Compound & Space group & System & Theory & Result \\
\hline
ZnCuRhY & F4̄3m, #216 & using the YRhPdZn cell parameters & PBEsol+SOC & density of states within about 0.2 eV of the Fermi level 0.576 states/eV per atom; mean Fermi velocity 5.559 10⁵ m/s \\
AlTe & Fm3̄m, #225 & - & OFR2 & density of states within about 0.2 eV of the Fermi level 0.447 states/eV per atom; mean Fermi velocity 9.620 10⁵ m/s \\
GaIrHf & F4̄3m, #216 & - & LAK & density of states within about 0.2 eV of the Fermi level 1.464 states/eV per atom; mean Fermi velocity 2.471 10⁵ m/s \\
Al₅Cu₃ & P2/m, #10 & - & vdW-DF2 & density of states within about 0.2 eV of the Fermi level 0.302 states/eV per atom \\
AlInV₄C₂ & P6̄m2, #187 & - & DFT (r2SCAN) & density of states within about 0.2 eV of the Fermi level 0.599 states/eV per atom \\
1T-TiS₂ & - & under uniaxial strain of +2% in the [112̄0] direction & vdW-DF3-opt1 & density of states within about 0.2 eV of the Fermi level 0.182 states/eV per atom; mean Fermi velocity 2.900 10⁵ m/s; energy relative to the unstrained cell 2.916 meV/atom; uniaxial stress, positive in tension 2.568 GPa \\
PdV₅ & Cmmm, #65 & under 4.5 GPa & MS-PBEl & density of states within about 0.2 eV of the Fermi level 0.897 states/eV per atom \\
TaWS2Se2 & P3m1 & - & DFT (LDA) & density of states within about 0.2 eV of the Fermi level 0.442 states/eV per atom \\
Cd4SnSe5 & I4/mmm & on the lattice of Cd4SnS5 & TM & density of states within about 0.2 eV of the Fermi level 0.165 states/eV per atom \\
Co₆NbTi & P4/mmm, #123 & - & PBEsol+SOC & density of states within about 0.2 eV of the Fermi level 1.177 states/eV per atom; largest spin moment on one atom 1.222 μB; largest orbital moment on one atom, in size 0.060 μB \\
Mn4Pd3Ni & P4/mmm & - & HISS & density of states within about 0.2 eV of the Fermi level 0.233 states/eV per atom; spin polarisation near the Fermi level -5.86 %; largest spin moment on one atom 4.542 μB \\
Ni2AgSn & P63/mmc & - & HSEsol & density of states within about 0.2 eV of the Fermi level 0.431 states/eV per atom \\
Sc2GeC & P63/mmc & - & DFT (LDA) & density of states within about 0.2 eV of the Fermi level 0.294 states/eV per atom \\
AlCuNiPd & I4̄m2, #119 & - & hybrid DFT (HSE06) & density of states within about 0.2 eV of the Fermi level 0.201 states/eV per atom; mean Fermi velocity 11.33 10⁵ m/s \\
Y2HfN3 & P-3m1 & - & r²SCAN+SOC & density of states within about 0.2 eV of the Fermi level 0.180 states/eV per atom \\
PtCu₃Mo₄ & Fmm2, #42 & - & hybrid DFT (HSE06) & density of states within about 0.2 eV of the Fermi level 0.502 states/eV per atom \\